Calculated properties

r²SCAN gives BaPt₂In₅ [Immm] an energy of formation of -0.7 eV per atom.

r²SCAN gives Fe₅GaAl₄ [P4/mmm] (ISPIN = 1) an energy of formation of 0.0 eV per atom.

r²SCAN gives Pd2InO4 [I41/a] an energy of formation of -1.0 eV per atom.

r²SCAN predicts that hexagonal Mn₅Si₃ [P6₃/mcm] has an energy of formation of -0.4 eV per atom. In experiments on it, the formation enthalpy is -242 kJ/mol (298 K).

r²SCAN predicts that FeCoB₂ [Pmn2₁] has an energy of formation of -0.2 eV per atom.

r²SCAN predicts that weberite-type Gd₃NbO₇ [Cmcm] has an energy of formation of -3.6 eV per atom.

r²SCAN predicts that Ba3Sc2O6 [I4/mmm] has an energy of formation of -3.3 eV per atom.

r²SCAN predicts that TbPd5In2 [I4/mmm] has an energy of formation of -0.7 eV per atom.

r²SCAN predicts that WMn3Ni12 [Im-3m] has an energy of formation of -0.2 eV per atom.

r²SCAN predicts that Ni₂GaS₃ [I4̄m2] has an energy of formation of -0.5 eV per atom.

r²SCAN predicts that murdochite-type Mg₆MnO₈ has an energy of formation of -2.8 eV per atom.

r²SCAN gives La₃IrCu₅ [P6̄m2] an energy of formation of -0.3 eV per atom.